DFT results

| Crystal | Symmetry | System | Functional | Result |
|---|---|---|---|---|
| triclinic Cd$_{2}$SSe | P-1 | - | r²SCAN | unit cell dimension a 3.937 Å; b lattice parameter 7.883 Å; length of lattice vector c 8.811 Å |
| tetragonal VIr$_{2}$ | I4$_{1}$/amd | - | GGA-PBEsol | unit cell dimension a 3.768 Å; length of lattice vector c 23.04 Å; mass per unit volume 17.68 g/cm3; mean distance to the closest neighbouring atom 2.647 Å; minimum interatomic distance 2.638 Å |
| kesterite Cu2ZnGeS4 | I-4 | W substituting for Zn, 1 in 4 | r²SCAN | unit cell dimension a 5.307 Å; length of lattice vector c 10.62 Å; mean distance between the dopant and its 4 nearest neighbours 2.285 Å; relative change in volume per atom 0.981 % |
| tetragonal LaCdGa$_{2}$Al$_{4}$ | P4/mmm | - | r²SCAN | unit cell dimension a 4.564 Å; length of lattice vector c 7.887 Å; mass per unit volume 5.041 g/cm3; mean distance to the closest neighbouring atom 2.681 Å; average nearest-neighbor distance around Ga (CN = 5) 2.584 Å |